Computed values

Pb₄GeSe₅ in I4 by r²SCAN => density 7.566 g/cm³, mean distance to the nearest neighbour 2.874 Å, lattice constant a 9.613 Å, lattice constant c 6.158 Å, mean distance from the Se site to its first shell of neighbours 3.035 Å
Eu₆FeCoC₈ in P1̄ by GGA-PBEsol (remark: doubtful) => density 7.552 g/cm³, mean distance to the nearest neighbour 1.859 Å, lattice constant a 5.482 Å, lattice constant b 5.484 Å, lattice constant c 8.498 Å, mean distance from the Eu site to its first shell of neighbours 2.939 Å